Computed values

## Cs₂Ce₂SeS₃ (P3m1)
r2SCAN+rVV10 results
calculated density: 4.65 g/cm³

## Sr₁₀Mg₄FeMo₅O₃₀ (P1̄)
r2SCAN+U results
calculated density: 5.35 g/cm³

## AlTe₂ (C2/m)
r2SCAN+rVV10 results
remark: elastically unstable
calculated density: 5.12 g/cm³

## V₃Ni₄Pt₄ (Immm)
DFT (r2SCAN) results
calculated density: 13.7 g/cm³

## orthorhombic K₂Co₂(SO₄)₃
r2SCAN+U results
calculated density: 3.27 g/cm³

## Sr₂Pd₃ZnSb₄ (P4̄m2)
DFT (r2SCAN) results
calculated density: 7.34 g/cm³

## Co₂Sn₃ (R3̄c)
DFT (r2SCAN) results
remark: elastically unstable
calculated density: 8.12 g/cm³

## CsTm₂Cu₃Se₅ (Cmcm)
DFT (r2SCAN) results
calculated density: 6.87 g/cm³

## RbSr(BH₄)₃ (Pna2₁)
DFT (r2SCAN) results
calculated density: 1.89 g/cm³

## TiNiPt6 (P4/mmm)
DFT (r2SCAN) results
calculated density: 18 g/cm³

## TaCoIrCu (F4̄3m)
DFT (r2SCAN) results
remark: elastically unstable
calculated density: 15 g/cm³

## MgRhPtIn (F4̄3m)
DFT (r2SCAN) results
remark: elastically unstable
calculated density: 11.3 g/cm³